First-principles data

## HoCrO3 (space group Pnma)
r2SCAN results
remark: without scattering by spins
phononic thermal conductivity κ$_{ph}$ parallel to the crystallographic a axis at room temperature from the BTE at the r2SCAN level: 9.71 W m-1 K-1
r2SCAN lattice thermal conductivity κ$_{L}$ in the b direction at room temperature from the phonon Boltzmann equation: 8.65 W m-1 K-1
κ$_{L}$ along c at room temperature (r2SCAN-BTE): 9.11 W m-1 K-1
direction-averaged phonon thermal conductivity of the isotopically pure crystal at room temperature from the Boltzmann transport equation with r2SCAN: 9.19 W m-1 K-1
phonon thermal conductivity κ$_{ph}$ in the direction where it is highest, from the Boltzmann equation with r2SCAN at room temperature: 9.71 W m-1 K-1